Calculated properties

Task: estimate the LAK result for the ordered Hf0.5Zr0.5O2(010) surface (space group Pmmn) (film thickness 5.4 Å).
Answer: E_vac − E_CBM 2.0 eV

Task: estimate the WC result for the 2H-AlP(11-20) surface (film thickness 9.7 Å).
Answer: E_vac − E_CBM 4.0 eV

Task: estimate the hybrid DFT (HSE06) result for a neutral selenium-on-tellurium antisite defect (Se_Te) in a sheet of ordered GaTe0.5Se0.5 (36-atom supercell) (remark: doubtful).
Answer: E_vac − E_CBM 3.7 eV

Q: What does DFT-LDA give for a (001) film of CaBr2 (about 11 Å thick, with Pb for the outermost Ca)?
A: The E_vac − E_CBM is 3.5 eV.